Calculated properties

1. AsNRuTh in P4/nmm: DFT-r2SCAN ε′(633 nm) 9.0, ε″(633 nm) 20